Crystal  Space group  Case  Method  Result
rubidium lithium yttrium chloride (RbLi2YCl6)  R-3, No. 148  sheared by +3.6% between the [0001] and [1-100] axes  PET-OMAD-S (machine-learned potential)  lowest zone-center optical phonon frequency (negative if imaginary) 40.51 cm-1
ZrSn2S3Se3  P3m1, No. 156  -  PET-OMat-S+D3(BJ) (machine-learned potential)  lowest zone-center optical phonon frequency (negative if imaginary) 20.14 cm-1
BAl6Sb3As4  C2/m, No. 12  -  PET-MAD-S 1.6 (machine-learned potential)  lowest zone-center optical phonon frequency (negative if imaginary) -299.9 cm-1
MgCdZnSe3  R3m  -  r2SCAN  lowest zone-center optical phonon frequency (negative if imaginary) 35.82 cm-1; direction-averaged lattice contribution to the thermal conductivity at 300 K 5.977 W/m-K; κ_L perpendicular to c at 300 K 6.628 W/m-K; c-axis lattice thermal conductivity at 300 K 4.675 W/m-K; lattice thermal conductivity (κ_xx + κ_yy + κ_zz)/3 at 300 K with one isotope per element 6.197 W/m-K
Ba2SrLa3Ca6  I4mm  +3% biaxial strain in the (110) plane, other dimensions held  PBEsol  lowest zone-center optical phonon frequency (negative if imaginary) 32.31 cm-1
RaBaSe2  R-3m  on the lattice of RaSrSe2  r2SCAN  lowest zone-center optical phonon frequency (negative if imaginary) 73.37 cm-1
Ge9C  R3m, No. 160  uniaxially strained by -0.8% along [0001]  PBEsol  lowest zone-center optical phonon frequency (negative if imaginary) 46.13 cm-1
BaSrCu intermetallic  I4mm, No. 107  -  PBEsol  lowest zone-center optical phonon frequency (negative if imaginary) 58.31 cm-1; ab-plane electron-phonon resistivity at 300 K 45.69 micro-ohm cm; c-axis electron-phonon resistivity at 300 K 47.94 micro-ohm cm; λ 0.448; electron MFP at 300 K 4.173 nm